Calculated properties

r2SCAN run on amorphous InGaZnO4, O atom (bonded to 2 In and 1 Zn; 3.24 Å from the defect) at interstitial H (charge -1; as H on metal; nearest metals Ga at 1.6 Å, Zn at 2.9 Å, Ga at 3.2 Å, In at 3.2 Å and Ga at 3.3 Å) (remark: not checked against measurements; a learned potential made the glass; usually not the lowest form at this charge; without the cell's charged background, about 0.2 eV higher per unit of positive charge; with the core hole its sign may differ) finished: initial-state O 1s core-level shift (CLS) from the mean O binding energy in the defect-free film = -0.06 eV, O 1s BE shift (initial state only, same atom, defective minus pristine) = 0.07 eV